Within DD-RSH-CAM, P incorporated on the S sublattice in stibnite (Sb2S3) (Wyckoff position 4c, coordinated by 3 Sb at an average distance of 2.72 Å) is found to have a r_min(P–S), charge state q = +5 of 2.11 Å, a distance of the P atom from the lattice site, charge +5 of 2.34 Å, a r_min(P–Sb), charge state q = -1 of 2.52 Å and a distance of the P atom from the lattice site, charge -1 of 0.08 Å.